We ran r²SCAN on ZnSc2Ga2O7 (space group P63mc) and found that its E_form is -2.74 eV/atom.

When IrPd2Sb2Te (space group Pnma) is calculated with r²SCAN, the E_form is -0.33 eV/atom.

We ran HSE on BaGeSiO₅ (space group No. 11) and found that its E_form is -2.58 eV/atom.

When HfTa₃PbB₄ (space group No. 71) is calculated with r²SCAN, the E_form is -0.74 eV/atom.

We ran GGA-PBEsol on NaTi₃Ru₃AlTe (space group No. 119) and found that its E_form is -0.70 eV/atom.

We ran r2SCAN+D4 on BiICl₄ (space group No. 15) and found that its E_form is -0.84 eV/atom.

When Cs₂GeTeS₂ (space group No. 12) is calculated with r2SCAN+rVV10, the E_form is -1.02 eV/atom.

When Hf₄Si₅Se (space group No. 63) is calculated with r²SCAN, the E_form is -0.84 eV/atom.

We ran r2SCAN+U on Cu2ScO4 (space group C2/c) and found that its E_form is -1.84 eV/atom.

We ran r²SCAN on Hf₃AuGa (space group No. 31) and found that its E_form is -0.45 eV/atom.

When CoNiGa₃ (space group No. 156) is calculated with r²SCAN, the E_form is -0.30 eV/atom.

When K₂ZnZrSe₄ (space group No. 12) is calculated with r2SCAN+rVV10, the E_form is -1.38 eV/atom.